We ran PET-OMat-S (machine-learned potential) on Al6PAs4Sb (P3m1) and found that its incompressibility is 65 GPa.
We ran SCAN on tetragonal W₂IrCo (I4/mmm) and found that its average DOS within approximately ±0.2 eV of the Fermi level is 0.428 states/eV per atom and its avg. Fermi velocity v_F is 7.016 10⁵ m/s.